{"compound": "amorphous gallium-zinc oxide (1:5 Ga:Zn)", "system": "H atom (neighbours Ga at 1.61 Å (which has 3 O), Zn at 1.78 Å (4 O); nearest O at 2.60 and 2.65 Å) at an O vacancy holding one H (charge +1; as H on metal; the missing O was bonded to 1 Ga and 3 Zn; nearest metals Zn at 1.9 Å, Ga at 2.0 Å, Zn at 2.0 Å, Zn at 2.4 Å and Zn at 3.1 Å)", "method": "HSE06 on r2SCAN geometries", "remark": "such values missed their lab check, which had only other elements; a learned potential made the glass", "quadrupole coupling C_Q of ²H [MHz]": 0.072, "field-gradient asymmetry η": 0.34}